Relaxed structures from a DFT study of Mn on Al's site in In3AlAs4 (P-43m)

They can include metastable forms and reference structures, such as a clean host or a free molecule. Learned potentials proposed many of the starting structures, and made any amorphous part.

A periodic cell (Al5As24In18Mn, charge +4, net moment 4 μB), relaxed in DD-RSH-CAM:
48
Lattice="-5.9727 -5.9727 5.9727 -5.9727 5.9727 5.9727 -5.9727 0 -11.9455" pbc="T T T"
As -7.399 1.434 -7.417
In -8.937 -2.985 -6
Al -11.948 0.028 -5.967
Al -5.985 0.004 -5.99
In -8.942 2.976 -5.961
As -13.348 -1.425 -4.566
As -4.582 1.436 -4.555
As -10.442 -4.507 -4.478
As -7.401 -1.404 -4.542
As -10.516 1.45 -4.544
In -11.955 -2.978 -2.98
In -14.882 0.017 -3.021
In -8.966 0.005 -3
In -3.03 -0.029 -3.025
In -11.913 2.994 -2.983
In -5.972 2.974 -2.974
As -16.421 -1.441 -1.482
As -10.497 -1.421 -1.417
As -4.58 -1.433 -1.438
As -13.356 1.435 -1.422
As -7.411 1.421 -1.422
As -10.509 4.558 -1.403
In -8.959 -3.009 0.004
Al -11.931 -0.007 -0.01
Al -5.981 -0.004 -0.009
Mn -0.011 0.011 0.007
In -8.948 2.972 0
As -13.35 -1.421 1.433
As -7.417 -1.416 1.418
As -10.523 1.418 1.436
As -4.559 1.435 1.412
As -7.408 4.561 1.42
As -1.516 -1.456 1.491
In -5.96 -2.98 2.971
In -14.885 -0.028 3.004
In -8.938 0.003 2.991
In -3.039 0.019 3.02
In -11.957 2.968 2.956
In -5.993 2.983 2.975
As -7.482 -4.51 4.473
As -10.529 -1.406 4.537
As -7.402 1.449 4.548
As -4.576 -1.425 4.571
As -13.359 1.433 4.576
In -8.978 2.977 5.947
In -8.971 -2.978 5.986
Al -11.926 -0.001 5.984
As -10.519 1.431 7.416
